WMgBa2Se6 [Fm-3m, no. 225] by TPSS (remark: doubtful: it includes the strain energy of another functional's geometry) → formation energy from the elements -1.11 eV per atom
ZnMgSe2 [P3m1, no. 156] by PBEsol → elastic stiffness coefficient c13 37.20 GPa, elastic stiffness coefficient c33 95.70 GPa, elastic stiffness coefficient c44 15.45 GPa, VRH Poisson's ratio 0.344, longitudinal wave velocity of the polycrystalline aggregate 4.362 km s⁻¹, transverse wave speed cT in a polycrystalline solid 2.125 km s⁻¹
MgKAs [P4/nmm, no. 129] by LDA (VWN) → me* 0.13 m0
SrAs2O6 [P-31m, no. 162] by PET-OMAD-S (machine-learned potential) → Hill-averaged shear modulus GH 57.54 GPa, aggregate Young's modulus Y (VRH) 147.7 GPa, elastic stiffness coefficient c11 265.8 GPa, elastic stiffness coefficient c12 106.0 GPa, elastic stiffness coefficient c13 55.55 GPa, elastic stiffness coefficient c33 135.0 GPa